DFT results

Task: estimate the r²SCAN result for tetragonal moly disilicide (I4/mmm, tetragonal) (C11b structure, (110)[1-11] shear at a constant hydrostatic pressure of 8 GPa, other stress components relaxed, stress and strain relative to the hydrostatic state).
Answer: change in volume when sheared to 1.4% strain 0.0 %, change in volume when sheared to 3.5% strain 0.1 %, change in volume when sheared to 7% strain 0.3 %, change in volume when sheared to 10.5% strain 0.6 %, change in volume when sheared to 14% strain 1.0 % and change in volume when sheared to 17.5% strain 1.6 %

Task: estimate the r²SCAN result for a periodically ordered alloy containing 1 P_As per 8 As lattice sites in gallium monoarsenide (F-43m, cubic) (neutral Ga$_{8}$As$_{7}$P supercell, space group F-43m, uniaxial tension along [111], all other stress components relaxed).
Answer: relative change in volume ΔV/V$_{0}$ under 1% tensile strain 0.7 %, relative change in volume ΔV/V$_{0}$ under 2.5% tensile strain 1.7 %, relative change in volume ΔV/V$_{0}$ under 5% tensile strain 3.4 %, relative change in volume ΔV/V$_{0}$ under 7.5% tensile strain 5.3 %, relative change in volume ΔV/V$_{0}$ under 10% tensile strain 7.4 % and relative change in volume ΔV/V$_{0}$ under 12.5% tensile strain 9.6 %

Task: estimate the r²SCAN result for rhombohedral lithium metatantalate (R3c, rhombohedral) (LiNbO$_{3}$ prototype, [2-1-10] compression, all other stresses zero).
Answer: (V − V$_{0}$)/V$_{0}$ at 0.8% strain in compression -0.5 %, (V − V$_{0}$)/V$_{0}$ at 2% strain in compression -1.1 %, (V − V$_{0}$)/V$_{0}$ at 4% strain in compression -2.2 %, (V − V$_{0}$)/V$_{0}$ at 6% strain in compression -3.2 %, (V − V$_{0}$)/V$_{0}$ at 8% strain in compression -4.2 % and (V − V$_{0}$)/V$_{0}$ at 10% strain in compression -5.1 %

Q: What does r²SCAN give for Ir (Fm-3m) (in hydrostatic tension)?
A: The relative volume change at 0.8% mean linear strain is 2.4 %, the relative volume change at 2% mean linear strain is 6.1 %, the relative volume change at 4% mean linear strain is 12.5 % and the relative volume change at 6% mean linear strain is 19.1 %.

Q: What does r²SCAN give for hexagonal zinc monoxide (P6$_{3}$mc, hexagonal) (wurtzite, uniaxial tension along [10-10], all other stress components relaxed)?
A: The relative change in volume ΔV/V$_{0}$ under 1% tensile strain is 0.3 %, the relative change in volume ΔV/V$_{0}$ under 2.5% tensile strain is 0.6 %, the relative change in volume ΔV/V$_{0}$ under 5% tensile strain is 1.1 %, the relative change in volume ΔV/V$_{0}$ under 7.5% tensile strain is 1.5 %, the relative change in volume ΔV/V$_{0}$ under 10% tensile strain is 1.8 % and the relative change in volume ΔV/V$_{0}$ under 12.5% tensile strain is 1.8 %.

Task: estimate the GGA-PBEsol result for Fe (Im-3m) (in tension along [111], other stresses relaxed).
Answer: relative change in volume ΔV/V$_{0}$ under 15% tensile strain 7.7 %, relative change in volume ΔV/V$_{0}$ under 17.5% tensile strain 9.0 %, relative change in volume ΔV/V$_{0}$ under 20% tensile strain 10.3 % and relative change in volume ΔV/V$_{0}$ under 22.5% tensile strain 11.7 %

Q: What does r²SCAN give for cubic elemental silicon (Fd-3m, cubic) ([11-2] shear on (111) at fixed hydrostatic p = 4 GPa, other σ$_{ij}$ relaxed, σ and ε taken with respect to the unsheared state at p)?
A: The change in volume when sheared to 42% strain is -7.1 %.

Q: What does r²SCAN give for an ordered alloy with Mn on 1 of 8 Al sites in AlN (P63mc) (wurtzite structure, neutral Al7MnN8 cell of symmetry P3m1, in shear on (10-10) along [-12-10], other stresses relaxed)?
A: The change in volume when sheared to 1.4% strain is 0.0 %, the change in volume when sheared to 3.5% strain is -0.1 %, the change in volume when sheared to 7% strain is -0.2 %, the change in volume when sheared to 10.5% strain is -0.5 %, the change in volume when sheared to 14% strain is -1.0 % and the change in volume when sheared to 17.5% strain is -1.7 %.

Q: What does r²SCAN give for Ta (Im-3m) (in biaxial tension in (111), equal strains in the plane, free along its normal) (remark: past the first instability in r2SCAN)?
A: The change in volume when biaxially strained by 8% is 7.9 %, the change in volume when biaxially strained by 10% is 10.7 %, the change in volume when biaxially strained by 12% is 13.9 %, the change in volume when biaxially strained by 14% is 17.3 %, the change in volume when biaxially strained by 16% is 20.8 % and the change in volume when biaxially strained by 18% is 24.4 %.

Q: What does r²SCAN give for cubic gold dialuminide (Fm-3m, cubic) (fluorite structure, uniaxial tension along [110], all other stress components relaxed)?
A: The relative change in volume ΔV/V$_{0}$ under 15% tensile strain is 8.2 %, the relative change in volume ΔV/V$_{0}$ under 17.5% tensile strain is 9.6 %, the relative change in volume ΔV/V$_{0}$ under 20% tensile strain is 11.1 %, the relative change in volume ΔV/V$_{0}$ under 22.5% tensile strain is 12.6 % and the relative change in volume ΔV/V$_{0}$ under 25% tensile strain is 14.2 %.

Task: estimate the r²SCAN result for hexagonal tantalum(III) nitride (P-6m2, hexagonal) (isostructural with WC, stretched biaxially to equal strains in the (10-10) plane, thickness free to change).
Answer: change in volume when biaxially strained by 0.8% 1.2 %, change in volume when biaxially strained by 2% 3.0 %, change in volume when biaxially strained by 4% 6.1 %, change in volume when biaxially strained by 6% 9.3 %, change in volume when biaxially strained by 8% 12.6 % and change in volume when biaxially strained by 10% 15.9 %

Q: What does r²SCAN give for tetragonal tungsten silicide (I4/mmm, tetragonal) (C11b structure, equibiaxial tension in the (001) plane, out-of-plane stress relaxed)?
A: The change in volume when biaxially strained by 0.8% is 1.3 %, the change in volume when biaxially strained by 2% is 3.4 %, the change in volume when biaxially strained by 4% is 6.9 %, the change in volume when biaxially strained by 6% is 10.6 %, the change in volume when biaxially strained by 8% is 14.3 % and the change in volume when biaxially strained by 10% is 18.1 %.

Task: estimate the r²SCAN result for a periodically ordered alloy containing 1 Si_Ge per 2 Ge lattice sites in germanium (Fd-3m, cubic) (neutral GeSi supercell, space group F-43m, uniaxial tension along [111], all other stress components relaxed).
Answer: relative change in volume ΔV/V$_{0}$ under 1% tensile strain 0.7 %, relative change in volume ΔV/V$_{0}$ under 2.5% tensile strain 1.8 %, relative change in volume ΔV/V$_{0}$ under 5% tensile strain 3.8 %, relative change in volume ΔV/V$_{0}$ under 7.5% tensile strain 5.7 %, relative change in volume ΔV/V$_{0}$ under 10% tensile strain 7.9 % and relative change in volume ΔV/V$_{0}$ under 12.5% tensile strain 10.0 %

Q: What does r²SCAN give for orthorhombic titanium disilicide (Fddd, orthorhombic) (C54 structure, b < a < c, uniaxial strain perpendicular to (100), in-plane lattice parameters fixed)?
A: The relative change in volume ΔV/V$_{0}$ under 12% tensile strain is 12.0 % and the relative change in volume ΔV/V$_{0}$ under 15% tensile strain is 15.0 %.

Q: What does r²SCAN give for C (Fd-3m) (in tension along [221], other stresses relaxed)?
A: The relative change in volume ΔV/V$_{0}$ under 13.8% tensile strain is 12.4 %, the relative change in volume ΔV/V$_{0}$ under 14.4% tensile strain is 12.9 % and the relative change in volume ΔV/V$_{0}$ under 15% tensile strain is 13.4 %.

Q: What does r²SCAN give for cubic titanium(III) nitride (Fm-3m, cubic) ([1-10] shear on (110) at fixed hydrostatic p = 8 GPa, other σ$_{ij}$ relaxed, σ and ε taken with respect to the unsheared state at p)?
A: The change in volume when sheared to 1.4% strain is 0.0 %, the change in volume when sheared to 3.5% strain is 0.2 %, the change in volume when sheared to 7% strain is 0.8 % and the change in volume when sheared to 10.5% strain is 1.7 %.

Q: What does r²SCAN give for HfO2 (P21/c) (baddeleyite structure, axes a < b < c, β = 100°, in shear on (011) along [100], other stresses relaxed)?
A: The change in volume when sheared to 1.4% strain is -0.1 %, the change in volume when sheared to 3.5% strain is -0.4 %, the change in volume when sheared to 7% strain is -0.7 %, the change in volume when sheared to 8.8% strain is -0.8 %, the change in volume when sheared to 10.5% strain is -0.8 % and the change in volume when sheared to 11.4% strain is -0.6 %.

Q: What does r²SCAN give for cubic wolfram (Im-3m, cubic) ((112)[11-1] shear loading, all other σ$_{ij}$ = 0) (remark: past the first instability in r2SCAN)?
A: The change in volume when sheared to 31.5% strain is 3.9 %, the change in volume when sheared to 35% strain is 4.6 %, the change in volume when sheared to 38.5% strain is 5.3 % and the change in volume when sheared to 42% strain is 6.0 %.

Q: What does r²SCAN give for cubic magnesium monoxide (Fm-3m, cubic) (tensile loading in the [111] direction, uniaxial stress state)?
A: The relative change in volume ΔV/V$_{0}$ under 15% tensile strain is 13.3 %.

Task: estimate the r²SCAN result for trigonal silicon(IV) oxide (P3$_{1}$21, trigonal) (α-quartz type, relaxed shear deformation along [0001] on (11-20)) (remark: the indices depend on the axes' setting, which may be turned 180° about c from the usual one).
Answer: change in volume when sheared to 10.5% strain 2.6 %

Q: What does r²SCAN give for RuAl (Pm-3m) (in compression along [100], other stresses relaxed)?
A: The (V − V$_{0}$)/V$_{0}$ at 0.8% strain in compression is -0.3 %, the (V − V$_{0}$)/V$_{0}$ at 2% strain in compression is -0.7 %, the (V − V$_{0}$)/V$_{0}$ at 4% strain in compression is -1.4 %, the (V − V$_{0}$)/V$_{0}$ at 6% strain in compression is -2.2 %, the (V − V$_{0}$)/V$_{0}$ at 8% strain in compression is -3.0 % and the (V − V$_{0}$)/V$_{0}$ at 10% strain in compression is -3.8 %.

Q: What does r²SCAN give for Al (Fm-3m) (in shear on (001) along [100], other stresses relaxed) (remark: past the first instability in r2SCAN)?
A: The change in volume when sheared to 17.5% strain is 2.7 %, the change in volume when sheared to 19.2% strain is 3.1 % and the change in volume when sheared to 21% strain is 3.4 %.

Q: What does r²SCAN give for cubic strontium titanium oxide (Pm-3m, cubic) (cubic perovskite, (110)[1-10] shear, remaining stress components relaxed) (remark: in r2SCAN the structure is unstable, or nearly so, even before it's strained)?
A: The change in volume when sheared to 1.4% strain is 0.0 %, the change in volume when sheared to 3.5% strain is 0.1 %, the change in volume when sheared to 7% strain is 0.5 %, the change in volume when sheared to 10.5% strain is 1.2 %, the change in volume when sheared to 14% strain is 2.2 % and the change in volume when sheared to 17.5% strain is 3.3 %.

Task: estimate the r²SCAN result for Ru (P63/mmc) (in uniaxial strain normal to (0001), lateral lattice held) (remark: past the first instability in r2SCAN).
Answer: relative change in volume ΔV/V$_{0}$ under 9% tensile strain 9.0 %, relative change in volume ΔV/V$_{0}$ under 12% tensile strain 12.0 %, relative change in volume ΔV/V$_{0}$ under 15% tensile strain 15.0 %, relative change in volume ΔV/V$_{0}$ under 18% tensile strain 18.0 %, relative change in volume ΔV/V$_{0}$ under 21% tensile strain 21.0 % and relative change in volume ΔV/V$_{0}$ under 24% tensile strain 24.0 %

Q: What does r²SCAN give for GaN (P63mc) (wurtzite structure, under a constant hydrostatic pressure of 4 GPa, in tension along [2-1-10], other stresses relaxed, stress and strain counted from the hydrostatic state)?
A: The relative change in volume ΔV/V$_{0}$ under 1% tensile strain is 0.5 %, the relative change in volume ΔV/V$_{0}$ under 2.5% tensile strain is 1.1 %, the relative change in volume ΔV/V$_{0}$ under 5% tensile strain is 2.2 %, the relative change in volume ΔV/V$_{0}$ under 7.5% tensile strain is 3.2 %, the relative change in volume ΔV/V$_{0}$ under 10% tensile strain is 4.0 % and the relative change in volume ΔV/V$_{0}$ under 12.5% tensile strain is 4.7 %.

Task: estimate the r²SCAN result for hexagonal trisilicon tetranitride (P6$_{3}$/m, hexagonal) (β-Si$_{3}$N$_{4}$ type, under purely uniaxial compressive stress along [2-1-10]) (remark: the structure may change to another form before the highest stress).
Answer: (V − V$_{0}$)/V$_{0}$ at 14.5% strain in compression -7.2 %, (V − V$_{0}$)/V$_{0}$ at 14.8% strain in compression -7.5 %, (V − V$_{0}$)/V$_{0}$ at 15% strain in compression -7.4 %, (V − V$_{0}$)/V$_{0}$ at 15.2% strain in compression -7.7 %, (V − V$_{0}$)/V$_{0}$ at 15.5% strain in compression -7.8 % and (V − V$_{0}$)/V$_{0}$ at 15.8% strain in compression -8.0 %

Q: What does r²SCAN give for cubic indium monophosphide (F-43m, cubic) (relaxed [111] tensile loading at a fixed hydrostatic pressure of −2 GPa, stress and strain measured from equilibrium at that pressure)?
A: The relative change in volume ΔV/V$_{0}$ under 1% tensile strain is 0.6 %, the relative change in volume ΔV/V$_{0}$ under 2.5% tensile strain is 1.6 %, the relative change in volume ΔV/V$_{0}$ under 5% tensile strain is 3.2 %, the relative change in volume ΔV/V$_{0}$ under 7.5% tensile strain is 5.1 %, the relative change in volume ΔV/V$_{0}$ under 10% tensile strain is 7.0 % and the relative change in volume ΔV/V$_{0}$ under 12.5% tensile strain is 9.2 %.

Q: What does r²SCAN give for orthorhombic nickel monosilicide (Pnma, orthorhombic) (MnP-type, b < a < c, equibiaxial tensile strain in the (100) plane, relaxed along the plane normal)?
A: The change in volume when biaxially strained by 0.8% is 0.9 %, the change in volume when biaxially strained by 2% is 2.2 %, the change in volume when biaxially strained by 4% is 4.6 %, the change in volume when biaxially strained by 5% is 5.9 %, the change in volume when biaxially strained by 6% is 6.9 % and the change in volume when biaxially strained by 6.7% is 7.6 %.

Task: estimate the GGA-PBEsol result for Ni (Fm-3m) (in shear on (001) along [100], other stresses relaxed).
Answer: change in volume when sheared to 1.4% strain 0.1 %, change in volume when sheared to 3.5% strain 0.1 %, change in volume when sheared to 7% strain 0.5 %, change in volume when sheared to 10.5% strain 0.8 %, change in volume when sheared to 12.2% strain 1.1 % and change in volume when sheared to 14% strain 1.3 %

Task: estimate the r²SCAN result for rhombohedral lithium metaniobate (R3c, rhombohedral) (isostructural with LiNbO$_{3}$, stretched biaxially to equal strains in the (10-10) plane, thickness free to change).
Answer: change in volume when biaxially strained by 0.8% 1.1 %, change in volume when biaxially strained by 2% 2.8 %, change in volume when biaxially strained by 4% 5.9 %, change in volume when biaxially strained by 5% 7.6 %, change in volume when biaxially strained by 6% 9.3 % and change in volume when biaxially strained by 6.4% 10.1 %

Q: What does r²SCAN give for cubic tantalum(IV) carbide (Fm-3m, cubic) (tensile loading in the [100] direction, uniaxial stress state) (remark: past the first instability in r2SCAN)?
A: The relative change in volume ΔV/V$_{0}$ under 7.5% tensile strain is 5.4 %, the relative change in volume ΔV/V$_{0}$ under 10% tensile strain is 7.1 %, the relative change in volume ΔV/V$_{0}$ under 12.5% tensile strain is 8.9 %, the relative change in volume ΔV/V$_{0}$ under 15% tensile strain is 10.6 %, the relative change in volume ΔV/V$_{0}$ under 17.5% tensile strain is 12.4 % and the relative change in volume ΔV/V$_{0}$ under 20% tensile strain is 14.2 %.